Computed values

PBEsol predicts that Si: silicon with 1 As and 1 B added, and 3 Si removed, structure 5c384b has an energy from the start of -0.24 eV.